Simulation summary

r2SCAN gives Sr3Hf2SnO9 [P4/mmm, #123] (pressurized to 5 GPa) an electron effective mass of 0.45 m₀. PBE gives NaHgAsS3 [Cc] an electron effective mass of 0.61 m₀. r²SCAN+D3(BJ) gives In2SSe2 [P-3m1] an electron effective mass of 0.28 m₀. PBE gives Mg5ZnO6 [P31m] an electron effective mass of 0.33 m₀. PBE gives Sr2HfTiO6 [Amm2] (+1.5% biaxial strain in the (001) plane, other dimensions held) an electron effective mass of 2.93 m₀. LDA gives Zn5S3Se2 [R3m, #160] an electron effective mass of 0.14 m₀. PBEsol predicts that a two-dimensional crystal of As4Se3S3 (uniaxial ε = +2% along the shortest lattice translation) has an electron effective mass of 0.91 m₀. mBJ predicts that NaGaH4 [P42/nmc] has an electron effective mass of 0.56 m₀. PBE+D3(BJ) predicts that GeSi2N4 [Pm, #6] ((100)-plane biaxial strain: -1.6%) has an electron effective mass of 0.48 m₀. PBEsol gives Y2Ga3AlN6 [Cm, #8] an electron effective mass of 0.29 m₀. rev-vdW-DF2 gives IF3 [Cmc2_1, #36] an electron effective mass of 2.89 m₀. GFN1-xTB (tight binding) gives TiO2(B) [C2/m, #12] (remark: doubtful) an electron effective mass of 2.44 m₀. Experimentally, TiO2 (anatase, I41/amd) has an electron mass of 1 m_e (approximate). PBE gives TiYLu2O6 [R32, #155] (remark: doubtful) an electron effective mass of 3.44 m₀. PBEsol gives GaAlS3 [Cm, #8] an electron effective mass of 0.55 m₀. r2SCAN gives CsRbPt3S4 [Cmmm] an electron effective mass of 1.01 m₀. GLLB-SC predicts that 2H-SnS2 [P-3m1, #164] ((0001)-plane biaxial strain: +0.8%) has an electron effective mass of 0.42 m₀. PBEsol gives Y2AlBN4 [Pm, #6] an electron effective mass of 0.53 m₀. PBEsol gives GaAlO3 [Cm, #8] ((001)-plane biaxial strain: -1%) an electron effective mass of 0.32 m₀. PBEsol gives BaAlGaO3F2 [P-62c, #190] an electron effective mass of 0.40 m₀. PBEsol gives Li4TaBiNb2O12 [R3] (+1.5% uniaxial strain along [0001]) an electron effective mass of 2.34 m₀. PBE predicts that LiBGeO4 [I-4] has an electron effective mass of 0.60 m₀. PBEsol predicts that CuPt-ordered InGaP2 [R3m] (-1.5% biaxial strain in the (0001) plane) has an electron effective mass of 0.08 m₀. When InGaP2 (partially ordered, R3m) is measured, the electron mass is 0.08 m_e (film, from linear shift of interface free-electron to acceptor line in GaAs/InGaP2 heterostructure, magneto-photoluminescence). PW91 gives GeHf2O6 [C222] (-1% biaxial strain in the (100) plane) an electron effective mass of 0.66 m₀. PBE gives Ga2B3N3As2 [Cm, #8] (lattice fixed to that of Ga2B3N3P2) an electron effective mass of 0.38 m₀. r²SCAN+rVV10 gives WMo3S12 [Pm, #6] an electron effective mass of 2.32 m₀. PBE+D3(BJ) gives HfPtS4 [P2/m, #10] ((100)-plane biaxial strain: +0.75%) an electron effective mass of 0.43 m₀. AM05 gives MgSiN2 [R3m] (+3% biaxial strain in the (0001) plane) an electron effective mass of 0.23 m₀. RPBE predicts that Ge2HfTiO6 [I4mm] has an electron effective mass of 0.44 m₀. LDA gives Li2BiSbO6 [R3, #146] (+1.6% (0001) biaxial strain, out-of-plane dimension fixed) an electron effective mass of 0.42 m₀. PBE gives In2GaAlO6 [R3, #146] (uniaxial strain ∥ [1-100]: -1.2%) an electron effective mass of 0.22 m₀. r2SCAN gives LiAgCl2 [R-3m, #166] (uniaxial strain ∥ [0001]: -1%) an electron effective mass of 0.41 m₀. LDA gives Ba3Sn2 [P4_32_12, #96] (remark: doubtful: the k-points may have missed a band edge, or a crossing of bands) an electron effective mass of 1.10 m₀.